DFT results

Formula; Symmetry; Case; Theory; Result
wurtzite GaN; P63mc; As on N's site next to Zn on Ga's site, charge 0, spin 1/2, about Cs symmetry, nucleus: N with 3 Ga at 1.92 to 1.93 Å and 1 Zn at 1.96 Å, 3.27 Å from the atom with the most spin; PBEsol on HSE06 geometries; "¹⁴N Fermi contact hyperfine constant 4.85 MHz; dipolar hyperfine coupling T of ¹⁴N (A∥ = A_iso + 2T) 3.51 MHz; ¹⁴N nuclear quadrupole coupling constant -0.67 MHz; integrated spin magnetization in the atom's Voronoi volume 0.068 electrons"
aluminum nitride; -; Ni at the Al position (Ni_Al), charge -2, spin 1/2, about Cs symmetry, nucleus: N with 3 Al at 1.81 to 1.83 Å and 1 Ni at 2.07 Å, 2.07 Å from the atom with the most spin, mean of 2 alike; DD-PBE0 on HSE06 geometries; "¹⁴N Fermi contact hyperfine constant 2.31 MHz; dipolar hyperfine coupling T of ¹⁴N (A∥ = A_iso + 2T) 1.03 MHz; integrated spin magnetization in the atom's Voronoi volume 0.011 electrons"